crystal, space group, system, theory, remark, result
an extra Rh atom in amorphous SiOₓ with x = 1.75, -, "charge 0, mean over cells' lowest sites", DD-PBE0 on r2SCAN geometries, not checked against measurements; the glass is a bond-switching model, solution energy relative to a free Rh atom -1.63 eV
cubic boron arsenide, -, "Clᵢ, 1×10²⁰ cm⁻³ of defects in the +1 charge state, neglecting phonon-carrier scattering", PBEsol (partly with r2SCAN force constants) + T-matrix and Boltzmann transport, "the same calculation in r2SCAN missed its lab check on dopants that give free carriers; from a small supercell, whose images affect the defect strongly; rough, as an atom is too loosely held to be harmonic", kL (T = 200 K) 194 W/(m K); kL (T = 400 K) 123 W/(m K); kL (T = 600 K) 97.8 W/(m K)
inward diffusion of S at the Al-terminated γ-TiAl(110) surface, -, "indices of the four-atom cell, 1.5 S atoms/nm², from its most stable site on the surface to that up to 2.15 Å deep", BEEF-vdW + harmonic transition-state theory on rescaled rev-vdW-DF2 geometries and vibrations, not checked against measurements; the saddle leads to a state with a displaced host atom, lg(k/s⁻¹) at 200 °C -20.7; lg(k/s⁻¹) at 300 °C -14.9; lg(k/s⁻¹) at 400 °C -10.9
m-zirconia, -, "Ta_Zr–Hᵢ complex, charge +1, spin 1/2, about C1 symmetry, nucleus: O with 1 Ta at 2.15 Å and 3 Zr at 2.18 to 2.28 Å, 2.15 Å from the atom with the most spin", DD-PBE0 on HSE06 geometries, this charge is never the stable one, a_iso(¹⁷O) -1.09 MHz; anisotropic ¹⁷O hyperfine coupling constant b (A∥ = a + 2b) -3.18 MHz; ¹⁷O quadrupole coupling constant 1.04 MHz; net unpaired spin inside the atomic Voronoi polyhedron 0.028 electrons
beta-gallium oxide, C2/m, "In_Ga–V_O complex, charge +1, spin 1/2, on the Ga site with 4 O at a mean 1.84 Å and the O site with 3 Ga at a mean 1.91 Å, about Cs symmetry, nucleus: In with 3 O at 2.05 to 2.07 Å, part of the defect and with the most spin", HSE06, this charge is never the stable one, quadrupolar coupling constant CQ of ¹¹⁵In 86.7 MHz; quadrupolar asymmetry parameter ηQ 0.04; net unpaired spin inside the atomic Voronoi polyhedron 0.439 electrons; s-orbital spin population in the atom's PAW sphere 0.164 electrons; p-orbital spin population in the atom's PAW sphere 0.115 electrons; atomic d spin population ρd (PAW sphere) 0.001 electrons
indium phosphide, F4̄3m, "Ge substituting for In at the In-core 60° perfect dislocation, Burgers vector 1/2⟨110⟩, line along ⟨110⟩, glide plane (111), core structure: glide set, with a 5/7 ring and a single period, one defect per 16.7 Å of line", HSE06 on r2SCAN geometries, "the same calculation in r2SCAN missed its lab check in Si; includes the potential of a charged line, which depends on the cell", "Eb to the dislocation (q = +1, Eb > 0 attractive) 0.51 eV"
amorphous InZnO_x (In/Zn = 1/3), -, "O atom (bonded to 1 In and 3 Zn; 2.81 Å from the defect) at an O vacancy with one H 4.1 Å away (charge -1; as H on metal; the missing O was bonded to 1 In and 3 Zn; the metals nearest to the vacant site are In at 1.4 Å, Zn at 1.8 Å, Zn at 2.1 Å, Zn at 2.7 Å and Zn at 3.3 Å)", r2SCAN, "not checked against measurements; a learned potential made the glass; it may ionize in a larger cell; metals trap two of the electrons, and in HSE06 such forms are almost never as stable as charge +1; without the cell's charged background, about 0.2 eV higher per unit of positive charge; with the core hole its sign may differ", "O 1s binding energy shift without final-state effects, relative to the O average in the defect-free film 0.19 eV; O 1s binding energy shift in the initial-state approximation, relative to the same atom without the defect 0.21 eV"
amorphous InZnO_x (In/Zn = 5/1), -, "9 non-hydroxyl O atoms (those within 4 Å of the defect) at interstitial H (charge -1; as a hydroxyl; nearest metals In at 2.4 Å, Zn at 2.5 Å, In at 2.7 Å, In at 2.9 Å and In at 2.9 Å)", r2SCAN, "not checked against measurements; a learned potential made the glass; it may ionize in a larger cell; metals trap two of the electrons, and in HSE06 such forms are almost never as stable as charge +1; without the cell's charged background, about 0.2 eV higher per unit of positive charge", mean initial-state chemical shift in O 1s binding energy with respect to the same sites in the defect-free host -0.07 eV